Computed values

Within HSE06, an added B atom (bonded to 3 O at 1.35 to 1.36 Å; 4.1 Å into the amorphous SiO2 from the interface) at a Si dangling bond (backed by three O) with B in place of the Si (charge 0; 4.1 Å into the amorphous SiO2 from the interface) in a stack of SiO2 on (110)-oriented Si0.75Ge0.25 strained to match the silicon lattice (remark: one small model of the interface) is found to have a boron partial atomic charge (IAO scheme, ground state) of 0.73 e.